We ran HSE06 (relaxed in HSE06) on hydrogen interstitial defect in amorphous In-Al-Zn oxide of metal composition In:Al:Zn = 3:1:2 (mean across samples, E_F at CBM, reservoir ½H2) (remark: a learned potential made the glass; the activation energy is too high, to judge by measurements on In-Ga-Zn oxides) and found that its E_form,min + E_mig (long-range), charge +1 is 0.27 eV.
When Hf on La's site next to Sr on La's site in hexagonal La2O3 (P-3m1) (in its lowest form at each charge) is calculated with DFT-HSE06 (remark: the supercell may bias an open shell's anisotropy; unreliable, as a carrier is only weakly bound; not checked against measurements), the formation energy change ΔE_form at the VBM for defect charge -1 and a -1.5% hydrostatic change in cell volume is 30 meV, the formation energy change ΔE_form at the VBM for defect charge -1 and a +1.5% hydrostatic change in cell volume is -58 meV, the ΔE_form (-2% biaxial strain, (001) plane, q = -1, E_F at VBM) is -210 meV, the ΔE_form (+2% biaxial strain, (001) plane, q = -1, E_F at VBM) is -57 meV, the strain-induced shift in formation energy for the lowest-energy defect orientation, uniaxial stress along [100], -1% strain, q = -1, E_F = E_VBM is -54 meV and the strain-induced shift in formation energy for the lowest-energy defect orientation, uniaxial stress along [100], +1% strain, q = -1, E_F = E_VBM is -19 meV.
We ran LAK on r²SCAN geometries on InN (P63mc) with Ge on 6.25% of the In sites (2.0×10²¹ cm⁻³) (periodic array of neutral dopants, at the undoped r2SCAN lattice, no spin-orbit coupling) (remark: not checked against measurements) and found that its electron Fermi energy referenced to the conduction band edge is 2.027 eV.
When an O atom (bonded to 1 In and 2 Zn at 1.94 to 2.08 Å) in amorphous oxide with a metal composition of In:Ga:Zn = 2:1:2 (quenched, defect-free, sample ID 7) is calculated with r²SCAN with semicore states (remark: such values missed their lab check; a learned potential made the glass), the ¹⁷O QCC (C_Q) is -2.93 MHz.
We ran LAK ΔSCF on r²SCAN geometries on a Zn atom (neighbours O at 1.95, 2.00, 2.14 and 2.19 Å; H at 1.65 Å; nearest metal Zn at 2.79 Å; 1.65 Å from the defect) at interstitial H (charge -1; as H on metal; nearest metals Zn at 1.7 Å, Zn at 1.8 Å, Zn at 2.4 Å, Zn at 3.0 Å and Zn at 3.3 Å) in amorphous In-Zn oxide (In:Zn = 1:3) (remark: not checked against measurements; a learned potential made the glass; it may ionize in a larger cell; usually not the lowest form at this charge; without the cell's charged background, about 0.2 eV higher per unit of positive charge) and found that its ΔBE(Zn 2p) relative to the Zn mean in the defect-free film is -0.81 eV.
When the band of the O-H stretch of OH bonded to two Al (one mode per cell) at the reacting site before the step O-SiMe3* + Al2Me6 → O-Al2Me5* + SiMe4 (earlier: SiMe3(NMe2) binds at O-H and loses NMe2 as HNMe2) on hydroxylated α-Al2O3(0001), with 15.3 bridging OH per nm² (1.4 nm² cell) is calculated with r²SCAN+rVV10 (remark: such values missed their lab check in r2SCAN+rVV10), the harmonic frequency is 3859 1/cm, the ν_anh (Morse estimate) is 3671 1/cm and the harmonic band position after H → D exchange is 2809 1/cm.
We ran DD-PBE0 on HSE06 geometries on Zn on Ga's site next to a vacancy of N in wurtzite GaN (P63mc) (charge +1, spin 1/2, about Cs symmetry, nucleus: Ga with 4 N at 1.93 to 2.00 Å, 5.28 Å from the atom with the most spin, mean of 2 alike) (remark: this charge is never the stable one) and found that its ⁶⁹Ga quadrupolar coupling constant C_Q is 15.8 MHz and its ∫(ρ↑ − ρ↓) dV over the atom's Voronoi cell is 0.004 electrons.
We ran LAK on r²SCAN geometries on an O atom (bonded to 3 In at 2.02 to 2.18 Å) in amorphous In-Ga-Zn oxide (In:Ga:Zn = 3:1:1) (defect-free, quenched sample 5) (remark: such values missed their lab check; a learned potential made the glass) and found that its ¹⁷O QCC (C_Q) is 2.70 MHz.
We ran HSE06 ΔSCF on r²SCAN geometries on an In atom (neighbours O at 2.07, 2.14, 2.17, 2.22 and 2.34 Å; H at 1.82 Å; nearest metal In at 3.17 Å; 1.82 Å from the defect) at interstitial H (charge -1; as H on metal; nearest metals In at 1.8 Å, In at 1.9 Å, Zn at 2.2 Å, Zn at 3.5 Å and In at 3.5 Å) in amorphous In-Zn mixed oxide with a molar In-to-Zn ratio of 5:1 (remark: not checked against measurements; a learned potential made the glass; usually not the lowest form at this charge; without the cell's charged background, about 0.2 eV higher per unit of positive charge) and found that its ΔBE(In 3d) relative to the In mean in the defect-free film is -0.44 eV.
We ran DFT-r2SCAN on a Zn atom (bonded to 5 O; to 4 O without the defect; 3.73 Å from the defect) at an O vacancy with one H 2.9 Å away (charge -1; as H on metal; the missing O was bonded to 3 Ga; the metals nearest to the vacant site are Ga at 1.5 Å, Ga at 1.6 Å, Ga at 2.1 Å, Ga at 3.1 Å and Ga at 3.5 Å) in amorphous Ga-Zn mixed oxide with a molar Ga-to-Zn ratio of 5:1 (remark: such values missed their lab check; a learned potential made the glass; metals trap two of the electrons) and found that its ⁶⁷Zn quadrupole coupling C_Q (eQV_zz/h) is 12.1 MHz and its asymmetry parameter of the nuclear quadrupole interaction is 0.68.
When O on P's site at the P core of the 30° Shockley partial in InP (F-43m) (Burgers vector 1/6⟨112⟩, line along ⟨110⟩, glide plane (111), core structure: glide set, with its core atoms paired along the line, one defect per 16.7 Å of line) is calculated with dielectric-dependent r²SCAN hybrid on r²SCAN geometries (remark: the same calculation in r2SCAN missed its lab check in Si; includes the potential of a charged line, which depends on the cell), the defect–dislocation binding energy at midgap E_F, q = -1 at the core and q = +1 in the bulk, positive for attraction is 1.07 eV.
When a surface Ru atom (bonded to 9 Ru, and to C of the adsorbate; 1.2 Å below the adsorbate-free surface's top heavy atom) beside reacted Hf(MeCp)2Me(OMe) (split into C13H17HfO (on O) and CH3 (on Ru)) on (2×2)-O/Ru(0001) (0.25 ML, hcp hollow) (0.57 nm⁻² coverage) is calculated with PBEsol ΔSCF on r²SCAN+rVV10 geometries (remark: its lab check passed, but had no case like this; other products may be lower), the BE(Ru 3d5/2) relative to the Fermi edge with single-line experimental calibration is 279.67 eV and the XPS chemical shift of Ru 3d5/2 from the substrate component is -0.32 eV.
We ran HSE06 ΔSCF on r²SCAN+rVV10 geometries on a Cl atom (in Cl2HOV; bonded to V; one of 2 alike) of the adsorbed product of the step O-VCl3* + H2O + H2O → O-VCl2(OH)* + HCl + H2O (earlier: VCl4 binds at O-H and loses Cl as HCl) on SiO2(101) (α-cristobalite, single SiOH: 4.9 nm⁻²) (0.61 nm⁻² coverage) (remark: not checked against measurements; the product may have lower forms) and found that its Cl 2p3/2 core-electron binding energy shift (ΔCEBE) relative to Cl bound to H in an isolated HCl molecule is -2.84 eV.
When Co on Sn's site in rutile SnO2 (P42/mnm) (in its lowest form at each charge) is calculated with DD-r²SCAN (remark: the supercell may bias an open shell's anisotropy; not checked against measurements), the lowest eigenvalue of the elastic dipole tensor in charge state 0 (positive for lattice expansion) is -16.8 eV, the P_2 (q = 0), elastic dipole tensor eigenvalue with P_1 ≤ P_2 ≤ P_3 (positive for expansion) is -15.0 eV and the P_1 in the 0 charge state (elastic dipole principal values ordered P_1 ≥ P_2 ≥ P_3, positive for dilatation of the crystal) is -12.4 eV.
When the etch step (*Ge)2(*GeH)Ge(OH) + HF(g) + HF(g) → (*Ge)2GeF(OH) + *GeH2 + HF(g) (HF breaking the Ge-Ge dimer bond, with a second HF as the proton's relay) on Ge(100)-(2×1) surface with one OH and one H per dimer (all OH on the same side of the dimer row) (Ge site (starting bonds O 1.80, Ge 2.44, Ge 2.45, Ge 2.51 Å) whose 2.51 Å bond is broken, cell area 1.28 nm²) is calculated with HSE06-D3(BJ)//r²SCAN+rVV10 (remark: r2SCAN+rVV10 missed its lab check on barriers; the relay never takes the proton), the ΔE‡ relative to the adsorbed reactants is 1.84 eV, the transition state energy E_TS referenced to the free reactants is 0.29 eV and the backward barrier from a reaction intermediate is 1.51 eV.
When the reaction La-O + HCl → La-Cl + H-O of one molecule with one La-O bond in amorphous LaAlO3 (at one 2.28 Å bond picked for a low transition state, with the attacked La bonded to 6 O, and the leaving O to 3 La at angles of 103° and 114° to the bond) is calculated with rev-vdW-DF2 on r²SCAN+rVV10 geometries (remark: the same calculation in r2SCAN+rVV10 missed its lab check on reaction energies; a learned potential made the glass; other bonds change too; the search is unsure in glasses with a metal; the molecule falls apart with no barrier; the attacked bond doesn't fully break), the product-state energy with the free molecule plus empty glass as the zero of energy (negative = more stable) is -1.02 eV.
When an interstitial Mn atom in rhodium monosilicide (Pnma) is calculated with PBEsol on r²SCAN geometries, the atomic magnetic moment of manganese is 1.37 μ_B.
When the first transition state for Y–O bond cleavage in Y(OH)2(H2O)-OY(OH)2(H2O) (Y2O3 cluster model) by H3PO4 in water (3 further explicit waters, etchant at 1 mol/L, a path on which the metal first binds the new group; at this point: Y-O forms) is calculated with B3LYP-D4/C-PCM, the length of the Y–O bond to the leaving group is 2.236 Å, the imaginary frequency (absolute value) is 62 1/cm, the incipient Y–O bond length is 3.192 Å and the bond angle between the attacking and departing groups is 81 °.
We ran DFT-r2SCAN on an In atom (bonded to 6 O; to 5 O without the defect; 2.56 Å from the defect) at interstitial H (charge -1; as a hydroxyl; nearest metals In at 2.5 Å, In at 2.6 Å, In at 2.7 Å, Ga at 2.8 Å and Ga at 3.1 Å) in amorphous In-Ga mixed oxide with a molar In-to-Ga ratio of 2:1 (remark: not checked against measurements; a learned potential made the glass; metals trap two of the electrons, and in HSE06 such forms are almost never as stable as charge +1; includes a lasting rearrangement of the glass; without the cell's charged background, about 0.2 eV higher per unit of positive charge; with the core hole its sign may differ) and found that its initial-state In 1s core-level binding energy shift relative to the In average in the defect-free film is 0.48 eV and its ΔE_B(In 1s, initial state) with respect to the same site in the defect-free cell is -0.02 eV.
When wurtzite GaN with Nd on 33.3% of the cation sites (stress-free, one quasi-random Ga32Nd16N48 cell) is calculated with DFT-PBEsol (remark: not checked against measurements), the static dielectric constant perpendicular to c at fixed strain is 14.16 and the static dielectric tensor component ε_33 at fixed strain is 17.46.
We ran transition-state theory on rev-vdW-DF2//r²SCAN+rVV10 on the reaction NH2(g) + H* → NH3(g) (abstraction by a radical) at a surface Si atom on H-covered 3C-SiC(001)-2×1 (1.52 nm² cell) (remark: r2SCAN+rVV10 missed its lab check on barriers; a higher saddle may lie on the way) and found that its log10(rate/s⁻¹) per free site from the gas at 1 Torr, 1100 °C is 4.7, its log10(rate/s⁻¹) per free site from the gas at 1 Torr, 1350 °C is 4.7 and its log10(rate/s⁻¹) per free site from the gas at 1 Torr, 1600 °C is 4.8.
We ran DFT-PBEsol on the band of the C-C stretch of CH bonded to two C (mixed with the C-C stretch of CH bonded to two C and Cu; bend of CH bonded to two C and Cu; one mode per cell) at the reacting site after the step RuCp2 → Ru(C5H5)* + C5H5* on pristine Cu(111) slab (lateral cell size 0.9 nm²) (remark: the product may have lower forms) and found that its mean bond distance of the stretching bonds is 1.429 Å.
We ran RPBE on an Si-site B substitution at the coincidence interface joining tetragonal MoSi2(110) to TiN(001) (one impurity atom per 1.06 nm², near-coincidence match of 6:12 surface cells, in-plane rotation 1.7°, misfit accommodated by straining TiN 2.7% and -3.8%) (remark: the same calculation in r2SCAN missed its lab check; an idealized interface, with no sites tried inside the TiN) and found that its ΔW_sep per solute atom (Rice-Wang), solute on the MoSi2 fracture surface, negative for embrittlement is 0.56 eV.
When gaseous SeHEt (name: ethylhydridoselenium) is calculated with binary-encounter-Bethe (BEB) theory on Hartree-Fock orbitals with an ωB97M-V threshold (remark: this method missed its lab check), the maximum total electron ionization cross section σ_max is 10.2 Å².
We ran DFT-r2SCAN on an extra Hf atom in amorphous Ru50Zr50 (relaxed from the largest voids, mean over sites) (remark: this method missed its lab check; a learned potential made the glass; other atoms move most in some hops; single hops understate the barrier to diffusion) and found that its single-hop diffusion barrier, easiest hop is 1.23 eV.
When the reactant complex of the gas-phase reaction Ru(cyclo[CHCHCHCHN])(EtCp) + Si(NH2)4 → Ru(cyclo[CHCHCHCHN])(NH2) + Si(NH2)3(cyclo[C(CH2CH3)CHCHCHCH]) (singlet; second reactant: a molecular model of an amino group; surface modeled: silicon nitride) is calculated with r²SCAN-D4//ωB97X-D3(BJ) (remark: not checked against measurements), the ΔH_298 with respect to the isolated reactants is -25.4 kJ/mol.
When an O atom (bonded to 3 Ga; 3.09 Å from the defect) at interstitial H (charge +1; as a hydroxyl; nearest metals Ga at 2.4 Å, Zn at 2.5 Å, Ga at 2.6 Å, Ga at 3.0 Å and Ga at 3.1 Å) in amorphous Ga-Zn mixed oxide with a molar Ga-to-Zn ratio of 2:1 is calculated with LAK on r²SCAN geometries (remark: such values missed their lab check; a learned potential made the glass), the ¹⁷O QCC (C_Q) is 3.81 MHz.
We ran r²SCAN+rVV10 on Ca-doped m-HfO2 (space group P21/c), 3.12 cat.% Ca, with 1.56% compensating and 3.12% uncompensated vacancies on the O sites (fully relaxed, single Hf31CaO61 SQS) (remark: not checked against measurements; a structure wasn't relaxed in its final electronic state; sensitive to the k-mesh or electronic state) and found that its energy referenced to the polar Pca21 structure is -31.4 meV per formula unit.
We ran DFT (LDA) on polar orthorhombic (Pca21) ZrO2 with La on 6.25% of the cation sites and Ta on 6.25% of the cation sites ((001) film at +2% biaxial strain, one quasi-random Zr28La2Ta2O64 cell, uniform polarization reversal with the polar and spacer layers swapping roles) (remark: not checked against measurements) and found that its energy of the switched state relative to the initial state, with the dopant sites unchanged is -3.7 meV per formula unit and its spontaneous polarisation along c, taken as half the switched charge is 47.8 μC/cm².
We ran r²SCAN on r²SCAN+rVV10 geometries on a surface Co atom (bonded to 5 Si, and to O of the adsorbate; 0.5 Å below the adsorbate-free surface's top heavy atom) beside reacted RuO4 (split into O3Ru (on Co and Si) and O (on Co and Si)) on clean CoSi2(111) surface with Si–Co–Si trilayer termination (0.91 nm⁻² coverage) (remark: other products may be lower) and found that its Bader charge on Co in the ground state is -0.43 e and its Co Bader charge (core-hole state, incl. hole charge) is -0.28 e.
When AlH(CH3)2 adsorbed on Al/Cu-terminated θ-CuAl2 (101) slab is calculated with RPBE//rev-vdW-DF2 (remark: the same calculation in rev-vdW-DF2 missed its lab check), the ΔE_ads (negative for stable adsorption) is -0.76 eV and the E_form (ref. Al(s), CH4(g), H2(g)) is 1.06 eV.
We ran TASK on r²SCAN geometries on the F-43m AlP host with carbon incorporated at 3.12% of the phosphorus lattice positions (7.6×10²⁰ cm⁻³) (periodic neutral impurities, r2SCAN lattice of the undoped host, spin-orbit coupling neglected) (remark: the same calculation in HSE06 missed its lab check) and found that its calculated ΔE_g on doping (host-like band edges) is -0.014 eV.